At the DFT (r2SCAN) level, Zr3ScSb2 in P-4m2 shows a density of 6.909 g/cm³, a mean distance to the nearest neighbour of 2.931 Å, a mean distance from Sc to its 5 nearest neighbours of 2.907 Å and a mean distance from Zr to its 5 nearest neighbours of 2.960 Å.
According to DFT (r2SCAN), hexagonal SrCuSb in P63/mmc, No. 194 has a density of 5.787 g/cm³, a mean distance to the nearest neighbour of 2.877 Å and a mean distance from Sr to its 12 nearest neighbours of 3.424 Å.